Computed values

stannite Cu2GeHgTe4 [I-42m, No. 121], temperature: 300 by Boltzmann equation in the hybrid HSE06 → HSE06-BTE average phonon linewidth normalized by frequency at room temperature 2.48 %, off-diagonal share of the lattice thermal conductivity at room temperature in an HSE06 BTE calculation 2.83 %
Ca2BiF [Cmcm], temperature: 300, grain: 20 by Boltzmann equation in the hybrid HSE06 → HSE06-BTE average phonon linewidth normalized by frequency at room temperature 9.53 %
Ca2BN [P21/c], temperature: 300 by Boltzmann equation in the hybrid HSE06 → HSE06-BTE average phonon linewidth normalized by frequency at room temperature 1.58 %, off-diagonal share of the lattice thermal conductivity at room temperature in an HSE06 BTE calculation 3.29 %
CrF6Ga [R-3, No. 148], temperature: 300 by Boltzmann equation in the hybrid HSE06 → HSE06-BTE average phonon linewidth normalized by frequency at room temperature 1.91 %, off-diagonal share of the lattice thermal conductivity at room temperature in an HSE06 BTE calculation 4.46 %
Li4O8Sn3 [R-3m, No. 166] by Boltzmann equation in the hybrid HSE06 → HSE06-BTE average phonon linewidth normalized by frequency at room temperature 27.41 %
Y4CuTe3 [R-3m], temperature: 300 by Boltzmann equation in the hybrid HSE06 → HSE06-BTE average phonon linewidth normalized by frequency at room temperature 1.78 %, off-diagonal share of the lattice thermal conductivity at room temperature in an HSE06 BTE calculation 9.51 %
Cu2FeI4 [I-42m], temperature: 300 by Boltzmann equation in the hybrid HSE06 → HSE06-BTE average phonon linewidth normalized by frequency at room temperature 3.85 %, off-diagonal share of the lattice thermal conductivity at room temperature in an HSE06 BTE calculation 4.11 %
Nb4O12Sr3 [Im-3, No. 204], temperature: 300 by Boltzmann equation in the hybrid HSE06 → HSE06-BTE average phonon linewidth normalized by frequency at room temperature 2.46 %
FeIrO4 [I41md], temperature: 300 by Boltzmann equation in the hybrid HSE06 → HSE06-BTE average phonon linewidth normalized by frequency at room temperature 1.20 %, off-diagonal share of the lattice thermal conductivity at room temperature in an HSE06 BTE calculation 2.02 %
Gd2SiO5 [C2/c], temperature: 300 by Boltzmann equation in the hybrid HSE06 → HSE06-BTE average phonon linewidth normalized by frequency at room temperature 2.03 %, off-diagonal share of the lattice thermal conductivity at room temperature in an HSE06 BTE calculation 12.54 %
Cu3FeNa4O8 [R-3m, No. 166] by Boltzmann equation in the hybrid HSE06 → HSE06-BTE average phonon linewidth normalized by frequency at room temperature 1.30 %
Na2SiTe4Zn [I-42m, No. 121], temperature: 300 by Boltzmann equation in the hybrid HSE06 → HSE06-BTE average phonon linewidth normalized by frequency at room temperature 16.23 %